Calculated properties

MgSc3 in P63/mmc, no. 194 / PBE / formation energy: 0.01 eV/atom
Fe2Pr2O3S2 in I4/mmm, no. 139 / r2SCAN / volume: 16.0 Å³/atom
Co2Ba3Si2F4 in I4/mmm, no. 139 / r2SCAN / density: 5.08 g/cm³ / energy above competing phases: 63 meV/atom / cohesive energy: 5.00 eV/atom / states at Fermi level: 0.21 per eV per atom
LiTiSbO5 in P-1 / HSE06 / calculated band gap: 4.40 eV